{"formula": "amorphous SiO2 with 4.1 OH per nm²", "case": "C atom (in C7H9O2Si; bonded to 2 C and Si) of the adsorbed product of the step O-SiPh(OMe)2* + H2O → O-SiPh(OH)(OMe)* + MeOH (earlier: SiPh(OMe)3 binds at O-H and loses OMe as MeOH), coverage 0.69 per nm²", "xc": "HSE06 ΔSCF on r2SCAN+rVV10 geometries", "remark": "not checked against measurements; one small patch, and a learned potential made the glass; the surface is metastable, as it has a lower form; the product may have lower forms", "core-level C 1s binding-energy shift (relative to C bonded to 2 C and Si in gaseous SiPh(OMe)3) [eV]": -0.02}